{"formula": "amorphous SiO2 with a surface OH concentration of 4.1 × 10¹⁴ cm⁻²", "case": "etch step (*O)3SiF + PF5(g) → (*O)2SiF2 + *OPF4 (PF5 breaking the Si-O back bond), Si site with initial bond lengths Si-F 1.58 Å and Si-O 1.60, 1.61, 1.63 Å, breaking the 1.60 Å bond, 1.45 nm² cell", "xc": "r2SCAN+rVV10", "remark": "one patch of a glass that a learned potential made; one site of one small amorphous model; the reference surface relaxed to a lower form; the surface is metastable, as it has a lower form; charges from the smooth valence density", "sum of the Bader charges of the atoms from the gas phase at the TS [e]": -0.09, "summed Bader partial charge of the atoms supplied by the gas (after reaction, before product desorption) [e]": -0.13}
{"formula": "bare (111) surface of cubic bixbyite In2O3", "case": "etch step *InBr2 + HBr(g) → *InBr2-Br + H (on 1 Br), where Br is shared with In (HBr splitting its H-Br bond; once the site has reacted with 2 HBr), simulation cell of 1.78 nm²", "xc": "r2SCAN+rVV10", "remark": "the reference surface relaxed to a lower form; the site starts with other ligands than the equation's; charges from the smooth valence density", "sum of the Bader charges of the atoms from the gas phase at the TS [e]": -0.12}
{"formula": "pristine rutile GeO2(110)", "case": "etch step CH3Cl(g) → CH3 (on 1 O) + Cl (on 1 Ge) (CH3Cl breaking its C-Cl bond), simulation cell of 1.07 nm²", "xc": "r2SCAN+rVV10", "remark": "sensitive to the slab's thickness; charges from the smooth valence density", "sum of the Bader charges of the atoms from the gas phase at the TS [e]": 0.09, "summed Bader partial charge of the atoms supplied by the gas (after reaction, before product desorption) [e]": 0.08}